Nb₅AsTe₂ (No. 8), closely spaced dopants
functional: r²SCAN-L
density of states within about 0.4 eV of the Fermi level: 0.746 states/eV per atom

V₂Co (No. 140)
functional: r²SCAN-L
density of states within about 0.4 eV of the Fermi level: 1.181 states/eV per atom